Calculated properties

With HSE06 hybrid DFT, we obtain for O interstitial near the amorphous HfO₂/amorphous In₃GaZn₂O₈ interface (depth 1.4 Å in a-HfO₂ from interface 2, q = 0: 2 Hf and 1 O neighbours, q = -2: 2 Hf and 1 Zn neighbours) (remark: one site in one model; shallow levels aren't counted; the defect moves or rebonds away from this site) a lowest-formation-energy charge state with the Fermi level at the valence band edge of amorphous In₃GaZn₂O₈ of 0.00 e and a most stable charge state when E_F lies at the CBM of a-In₃GaZn₂O₈ of -2 e.